Computed values

ZrCoCu2 in Fmmm; SevenNet-l3i5 (machine-learned potential); c44 57.48 GPa; νH 0.409; polycrystalline longitudinal elastic wave velocity vl 4.753 km/s; isotropic aggregate VS 1.862 km/s; elastic Debye temperature θD 261.9 K
Ti2WMoC4 in R3m; PET-OMat-S (machine-learned potential); c44 166.3 GPa; νH 0.266; polycrystalline longitudinal elastic wave velocity vl 7.753 km/s; isotropic aggregate VS 4.380 km/s; elastic Debye temperature θD 666.2 K
MoCo5 in P-62m; EAM (force field); c44 46.27 GPa; νH 0.404; polycrystalline longitudinal elastic wave velocity vl 4.877 km/s; isotropic aggregate VS 1.955 km/s; elastic Debye temperature θD 289.2 K
Y4ZnC2Bi in P-6m2; MACE-MPA-0 (machine-learned potential); c44 25.78 GPa; νH 0.295; polycrystalline longitudinal elastic wave velocity vl 4.335 km/s; isotropic aggregate VS 2.336 km/s; elastic Debye temperature θD 275.9 K
Ba2SrSi3O9 in R-3m; rigid-ion Morse (force field); c44 48.25 GPa; highest Gamma-point phonon wavenumber of the calculated cell 930.9 cm^-1; ΔE_mix vs. R-3m BaSiO3 and R-3m SrSiO3 8.059 meV atom⁻¹; νH 0.298; polycrystalline longitudinal elastic wave velocity vl 6.510 km/s; isotropic aggregate VS 3.492 km/s
Y2Hf2Ir3 in R-3m; MACE-MPA-0 (machine-learned potential); c44 55.38 GPa; νH 0.298; polycrystalline longitudinal elastic wave velocity vl 3.472 km/s; isotropic aggregate VS 1.863 km/s; elastic Debye temperature θD 223.9 K
PtPd4Ag4 in I4/mmm; EAM (force field); c44 64.74 GPa; νH 0.370; polycrystalline longitudinal elastic wave velocity vl 4.056 km/s; isotropic aggregate VS 1.843 km/s; elastic Debye temperature θD 247.7 K
Hf3TaMn4 in P4/mmm; r2SCAN (remark: doubtful); c44 66.94 GPa; νH 0.040; polycrystalline longitudinal elastic wave velocity vl 3.512 km/s; isotropic aggregate VS 2.431 km/s; elastic Debye temperature θD 316.3 K